crystal & space group & case & functional & remark & result \\
\hline
Kr–Rb pair (neutral atoms, isolated) & - & lowest electronic state found, classical scattering by the repulsive part of the potential, by centre-of-mass energy & scalar-relativistic CCSD(T) & not checked against measurements & momentum-transfer cross section at 100 eV 5.35 Å²; momentum-transfer cross section at 300 eV 3.05 Å²; momentum-transfer cross section at 1000 eV 1.53 Å²; momentum-transfer cross section at 3000 eV 0.803 Å² \\
metal–ferroelectric–metal stack (Pca2_1 HfO2 (001) film, TaN (001) electrodes, short-circuited) & - & 8 cation planes thick, rock-salt TaN strained to fit the film, abrupt single-domain model, polarization counted from cubic fluorite & RPBE on r2SCAN+rVV10 geometries & not checked against measurements; the electrode is strained by up to 6.4%; an electrode reconstructed & out-of-plane E-field in the film (negative if depolarizing) -3.9 MV/cm \\
glassy InGaZnO4 & - & Ga atom (bonded to 4 O; 3.74 Å from the defect) at an O vacancy holding one H (charge -1; as H on metal; the missing O was bonded to 1 In and 3 Zn; nearest metals In at 1.4 Å, Zn at 2.2 Å, Zn at 2.4 Å, Zn at 3.0 Å and In at 3.2 Å) & LAK on r2SCAN geometries & such values missed their lab check; a learned potential made the glass; metals trap two of the electrons, and in HSE06 such forms are almost never as stable as charge +1; includes a lasting rearrangement of the glass & nuclear quadrupole coupling constant C_Q of ⁷¹Ga -21.5 MHz \\
H2* + Cl* → HCl* + H* on the silicon-terminated (112) surface of tetragonal WSi2 & - & - & optB88-vdW//rev-vdW-DF2 & the same calculation in rev-vdW-DF2 missed its lab check & activation barrier from reactants adsorbed at infinite separation 1.27 eV \\
4H-SiC & P63mc & B on C's site, 4H polytype, quasi-cubic (k) C site, neutral, 1 unpaired electron & PBEsol & rough, as its electronic state depends on the k-points; the force constants are rough; sensitive to a small gap between the defect's levels & B self-force constant along the softest principal axis 17.7 eV/Å²; middle eigenvalue of the on-site force-constant matrix of B 22.4 eV/Å²; on-site IFC of B (stiffest axis) 24.6 eV/Å² \\
a-SiO2 (4.1 OH/nm²) & - & reaction [C4H7O2]* + HfCp(NMe2)3 → NMe2* + [C4H7O2]Hf(C5H5)(NMe2)2 (HfCp(NMe2)3 = (cyclopentadienyl)tris(dimethylamido)hafnium) at a full inhibitor layer of butanoic acid (bound by nPrCOOH + OH* → C4H7O2* + H2O; 3.4 per nm²), less one molecule per cell,, 1.45 nm² cell & r2SCAN+rVV10 & an unconfirmed saddle; one patch of a glass that a learned potential made; the slab has a lower form & r‡(Hf–O) for the reacting atoms 3.44 Å; r‡(N–Si) for the reacting atoms 2.59 Å; r‡(Hf–N) for the reacting atoms 2.19 Å; r‡(O–Si) for the reacting atoms 1.70 Å \\
GaN:Ge (P6₃mc) with [Ge] = 9.2×10²⁰ cm⁻³ (2.08% of Ga sites) & - & periodic array of neutral dopants, at the undoped r2SCAN lattice, no spin-orbit coupling & r2SCAN & the same calculation in HSE06 missed its lab check & increase in the optical gap ΔEg,opt (undoped host, rigid bands, equal electron density) 1.330 eV; rigid-band conductivity effective mass of the pure host at the same free-electron density 0.420 m₀; unscreened free-carrier plasma energy from rigid filling of the undoped host's conduction bands to the same electron concentration 1.73 eV \\
H interstitial in a monoclinic ZrO2(010) stack sandwiched between TiN(001) electrodes, with 5.5 more O atoms per nm² & - & 3.3 Å inside the electrode from interface 1, 9.2×10¹³ per cm² & PBEsol & one site in one model; only metastable here & Bader charge of the H atom -0.35 e \\
phosphosilicate glass (PSG) with P:Si = 1:8 (Si32P4O74 model) & - & one HCl molecule & PBE0-D3(BJ) on r2SCAN+rVV10 geometries & not checked against measurements; the glass is a bond-switching model; for the intact gas, which may also react with the glass; in some cells a lower path may be missing & median Ea for permeation (highest transition state on the easiest route through the glass vs. the free gas, n = 5 cells) 1.13 eV; activation energy for diffusion, from the most stable site to the top of the easiest path through the glass (median of 5 cells) 1.58 eV \\
LaRh2B2C & I4/mmm & r2SCAN structure & r2SCAN + Boltzmann transport with a constant relaxation time & this method missed its lab check on Hall coefficients for a constant mean free path & ordinary Hall coefficient R0 at 295 K in a weak field parallel to a (negative for electron-like carriers) 0.504 ×10⁻¹⁰ m³/C; RH (ordinary, B → 0, B ∥ c, T = 295 K, negative if electron-like) 1.64 ×10⁻¹⁰ m³/C; ordinary Hall effect (OHE) coefficient averaged over orientations at 295 K (weak field, negative for electrons) 0.882 ×10⁻¹⁰ m³/C \\
amorphous InGaZnO_x (In/Ga/Zn molar ratio 4/2/3) & - & O atom (bonded to 2 In and 1 Ga; 3.04 Å from the defect) at interstitial H (charge -1; as H on metal; nearest metals In at 1.9 Å, In at 2.1 Å, In at 3.0 Å, Zn at 3.3 Å and Ga at 3.6 Å) & HSE06 on r2SCAN geometries & such values missed their lab check; a learned potential made the glass; usually not the lowest form at this charge; the sign means little, as η is near 1 & NQCC C_Q for ¹⁷O 5.70 MHz \\
a-Al2O3 (7.2 OH/nm²) & - & reaction O-H* + MoCl5 → O-MoCl4* + HCl at a full inhibitor layer of CF3C2H4SH (bound by CF3C2H4SH + OH* → C3H4SF3* + H2O; 2.7 per nm²), less one molecule per cell,, 1.11 nm² cell, gas at 10 Pa & transition-state theory on HSE06-D3(BJ)//r2SCAN+rVV10 & not checked against measurements; an unconfirmed saddle; its electronic state is in doubt; one patch of a glass that a learned potential made; the slab has a lower form; with estimated vibrations & log10 of the net turnover frequency in s⁻¹ at 250 °C, neglecting competing reactions -2.1; log10 of the net turnover frequency in s⁻¹ at 400 °C, neglecting competing reactions 0.4; log10 of the net turnover frequency in s⁻¹ at 550 °C, neglecting competing reactions -0.1 \\
C9H8NO⁺ = C9H7NO + H⁺ in aqueous solution & - & ligand, in any protonation state: 8-hydroxyquinolinate & PBE0-D3(BJ)/SMD//B3LYP-D4 with no outer waters and a literature proton hydration energy & the same calculation in ωB97M-V/SMD missed its lab check; the method's mean absolute error on like measurements is 3.8 log units & acid dissociation exponent at 25 °C 4.3 \\
adsorbate-free Ru(0001) surface & - & ordered monolayer of the thiol C12H10S (R-SH → RS* + ½ H2, R = biphenyl-4-yl), 3.17 molecules per nm², 1 per cell & optB88-vdW on rev-vdW-DF2 geometries & this kind of calculation missed its lab check; such changes were mostly too negative; noisy by about 0.05 eV & WF shift vs. uncoated substrate -1.44 eV \\
Ir(CH2CHCHCH2)Cp/NH3 thermal ALD process for Ir on Ir(211) & - & doses: 10 Pa for 2 s then 100 Pa for 10 s, with 5 s purges & a mean-field microkinetic model on RPBE//rev-vdW-DF2 (worse than guessing on published processes) & this model missed its lab check; every site acts as a step edge in the model; the precursor already loosens a ligand as it lands; the model has no sink for the precursor's carbon, so any that stays limits growth; no sign that the precursor is stable & maximum deposition temperature within the ALD window, scanned from 50 to 400 °C 400 °C \\
Si–Si scission in SiH2(SiH3)-SiH3 (Si cluster model) by HO2⁻ in water without O–O scission & - & 3 further explicit waters, etchant at 1 mol/L, associative path & r2SCAN-D4/SMD//B3LYP-D4 & this method missed its lab check; rough, as its top isn't a saddle & activation free energy at 25 °C (largest rise from the reactants or any earlier minimum) 71.9 kJ/mol; log10 of the Eyring rate constant per bond (s⁻¹) at 25 °C and 1 M etchant 0.2 \\
Ni/Si-terminated NiSi(111) with one Si atom in the outermost plane replaced by Cl & - & axes b < a < c & RPBE on rescaled rev-vdW-DF2 geometries & the same calculation in rev-vdW-DF2 missed its lab check on pure metals; metastable, as the impurity lies lower away from the site & Cl_Si defect formation energy with chemical potentials fixed by gas-phase HCl minus ½ H2 for Cl and the elemental solid for Si 0.68 eV; energy of the impurity at this site relative to the same kind of site 4.9 Å deep (negative means more stable here) -2.82 eV \\
c-Si & - & Fe–Zn defect pair (Fe_i–Zn_Si), net spin 4 μB at charge 0 and 3 μB at charge -1 & HSE06 & such values missed their lab check & PL band width W(0 K) for electron capture by the 0 state 0.10 eV \\
clean silicon (001) surface with a 2×1 reconstruction & - & reaction BH3(g) → BH2* + H* (dissociative adsorption; BH2 goes to the Ge atom and H to the Si atom) at neighbouring atoms of two dimers in one row (bare Si and bare Ge), 2.36 nm² cell & r2SCAN+rVV10 & the saddle covers only a later part of the step & transition-state interatomic distance of the B–Ge bond made in the reaction 2.10 Å; transition-state interatomic distance of the H–Si bond made in the reaction 1.58 Å; transition-state interatomic distance of the B–H bond broken in the reaction 1.77 Å; lower-bound estimate of the transition structure's imaginary frequency 341 cm-1 \\
gas-phase dissociative ionization e⁻ + SiH3(CH2tBu) → SiH2(CH2tBu)⁺ + H + 2 e⁻ & - & - & PBE0-D3(BJ)//ωB97X-D3(BJ) & not checked against measurements & thermochemical threshold Eth(0 K) 10.45 eV \\
gas-phase ion-pair formation e⁻ + Ti(iPr)Cl3 → Ti(iPr)Cl2⁺ + Cl⁻ + e⁻ & - & - & B2GP-PLYP-D3(BJ)//ωB97X-D3(BJ) & not checked against measurements & thermochemical threshold Eth(0 K) 8.21 eV \\
aqueous half-reaction [VF4(H2O)2]⁻ + e⁻ ⇌ [VF4(H2O)2]²⁻ & - & - & LC-ωPBE-D3(BJ)/SMD//B3LYP-D4 with no outer waters and a literature proton hydration energy & the same calculation in ωB97M-V/SMD missed its lab check; the method's mean absolute error on like measurements is 0.44 V & standard reduction potential vs. SHE -1.87 V \\
V_O-2H complex in a-InGaO with In:Ga = 1:1 & - & mean over sites & r2SCAN & a learned potential made the glass; not checked against measurements & ΔEr per H, empty vacancy (charge 0) + H2(g) → filled vacancy (charge 0), Fermi level at the conduction-band minimum, negative = exothermic 0.07 eV; ΔEr per H, empty vacancy (charge +2) + H2(g) → filled vacancy (charge 0), Fermi level at the conduction-band minimum, negative = exothermic 0.20 eV \\
interstitial O2 in amorphous InGaZnO_x (In:Ga:Zn = 2:1:1) & - & charge -2, as a peroxide ion, with O bonded to Ga at 2.13 Å, In at 2.26 Å, In at 2.36 Å, and O bonded to Zn at 2.14 Å, Ga at 2.17 Å, In at 2.34 Å & r2SCAN & a learned potential made the glass & O–O bond length 1.475 Å; highest defect-mode frequency in the harmonic, fixed-host approximation 889 cm-1; avg. Bader charge per atom of that O -0.72 e \\
Fe–Sr pair (neutral atoms, isolated) & - & lowest electronic state found, relative to the separate atoms & scalar-relativistic LDA & not checked against measurements & two-body interaction energy at 1.2 Å separation 36.02 eV; two-body interaction energy at 1.3 Å separation 21.07 eV; two-body interaction energy at 1.4 Å separation 11.85 eV; two-body interaction energy at 1.5 Å separation 6.314 eV; two-body interaction energy at 1.6 Å separation 3.146 eV; two-body interaction energy at 1.8 Å separation -0.068 eV \\
fcc Al symmetric tilt Σ5 (210)/[001] GB with Pb solute & - & one solute atom per 0.89 nm² & r2SCAN & not checked against measurements & free-surface segregation energy, ΔE_seg^FS, relative to substitutional solute in bulk Al, for the lowest-energy site on either fracture surface (negative = segregation favored) -2.41 eV \\
adsorbed PtO2 on Pt(111) & - & - & detailed balance with unit sticking on rev-vdW-DF2 & this method missed its lab check on binding energies & log10 of the rate constant for desorption in s⁻¹ at 200 °C -14.3; log10 of the rate constant for desorption in s⁻¹ at 300 °C -8.8; log10 of the rate constant for desorption in s⁻¹ at 400 °C -5.0 \\
gas-phase reaction Al(N(CH3)2)3 → AlH(N(CH3)2)2 + CH3NCH2 & - & - & RPBE//PBE0-D3(BJ) & the same calculation in ωB97M-V missed its lab check on main-group barriers & one-step enthalpy of activation, 298 K 157.4 kJ/mol \\
TiBr4 adsorbed on silicon-terminated C54-TiSi2(111) after deposition of 8.8 at./nm² of silicon & - & 1.36 nm² cell & RPBE//rev-vdW-DF2 & the same calculation in rev-vdW-DF2 missed its lab check on clean surfaces & surface binding energy of the adsorbate, Eb (negative if bound) 0.40 eV \\
amorphous Ga-Zn oxide (Ga:Zn = 2:1) & - & O atom (bonded to 2 Ga and 1 Zn; 2.86 Å from the defect) at an O vacancy holding one H (charge +1; as H on metal; the missing O was bonded to 3 Ga; nearest metals Ga at 1.8 Å, Ga at 2.0 Å, Ga at 2.3 Å, Ga at 3.3 Å and Zn at 3.4 Å) & LAK on r2SCAN geometries & such values missed their lab check; a learned potential made the glass & NQCC C_Q for ¹⁷O 5.19 MHz \\
amorphous In-Ga-Zn oxide (In:Ga:Zn = 3:1:2) & - & O atom (bonded to 3 In and 1 Ga at 1.90 to 2.38 Å), defect-free, quenched sample 2 & r2SCAN & such values missed their lab check; a learned potential made the glass; the sign means little, as η is near 1 & NQCC C_Q for ¹⁷O -3.25 MHz; quadrupolar asymmetry parameter ηQ 0.93 \\
MoOCl4* on the Mo/N-terminated β-Mo2N(001) surface & - & - & RPBE//rev-vdW-DF2 & the same calculation in rev-vdW-DF2 missed its lab check on binding energies; some starts fell apart, so it may be short-lived & harmonic-oscillator adsorption free energy at 10 Pa, 200 °C -2.87 eV; harmonic-oscillator adsorption free energy at 10 Pa, 300 °C -2.58 eV; harmonic-oscillator adsorption free energy at 10 Pa, 400 °C -2.29 eV \\